Calculated properties

| Formula | Space group | Functional | Result |
|---|---|---|---|
| C34H24N6O10Zn2 | P-1 | r²SCAN+rVV10 | elastic stiffness C45 2.2 GPa; elastic stiffness C46 -3.7 GPa; elastic stiffness C56 -1.0 GPa |
| Bi$_2$ZnSc$_6$ | P$\bar{6}$2m | r2SCAN meta-GGA | site-projected magnetic moment of Bi -0.04 μ_B |
| Nb$_2$Ti$_4$C$_3$As$_3$ | C2/c | r2SCAN meta-GGA | ΔE$_f$ -0.95 eV atom⁻¹ |
| PuOF | P4/nmm | r²SCAN+U | mean atomic volume 15.2 Å³/atom |
| Al$_2$AgLa$_2$ | C2/m | r2SCAN meta-GGA | average net Bader charge per La atom 1.14 e; average net Bader charge per Ag atom -1.50 e; average net Bader charge per Al atom -0.39 e |
| InNiSc$_3$ | P6$_3$/mmc | r2SCAN meta-GGA | λ at the reflectance dip 500 nm; dip reflectance 48 % |
| Cs3SrSn2Cl9 | P-3m1 | r2SCAN meta-GGA | r2SCAN-calculated gap in the absence of spin-orbit effects 2.64 eV |
| BeZnTe$_2$ | R3m | r²SCAN+rVV10 | number of electrons in occupied 3d states per Zn atom 10; VBM-referenced center of mass of the occupied Zn 3d partial DOS -7.05 eV; number of electrons in occupied 5s states per Te atom 1.6; VBM-referenced center of mass of the occupied Te 5s partial DOS -11.38 eV; number of electrons in occupied 5p states per Te atom 4.6; VBM-referenced center of mass of the occupied Te 5p partial DOS -2.79 eV |
| BiZn$_3$Sr$_3$ | P6$_3$/m | r2SCAN meta-GGA | reflectivity (450 nm) 48 %; reflectivity (550 nm) 51 %; reflectivity (633 nm) 55 %; reflectivity (650 nm) 56 % |
| NbBiSe$_2$ | R$\bar{3}$m | r2SCAN meta-GGA | elastic stiffness C11 114 GPa; elastic stiffness C12 39.4 GPa; elastic stiffness C13 34.6 GPa; elastic stiffness C33 152 GPa; elastic stiffness C44 3.3 GPa; elastic stiffness C14 1.5 GPa |
| Pb$_3$Au | I$\bar{4}$2m | r2SCAN meta-GGA | volume-specific absorption cross-section σ$_{abs}$/V of a small sphere in H₂O (400–700 nm) 9.8 μm²/μm³; volume-specific absorption cross-section σ$_{abs}$/V of a small sphere in H₂O (700–1350 nm) 2.4 μm²/μm³ |
| Ta3Mo | Pmma | r2SCAN meta-GGA | volume-specific absorption cross-section σ$_{abs}$/V of a small sphere in H₂O (400–700 nm) 14 μm²/μm³; volume-specific absorption cross-section σ$_{abs}$/V of a small sphere in H₂O (700–1350 nm) 4.6 μm²/μm³ |